Calculated properties

DFT-LDA run on Pt2PdSrO6 (Cmmm) finished: mean density of states in a window of roughly ±0.2 eV centred on E_F = 0.157 states/eV per atom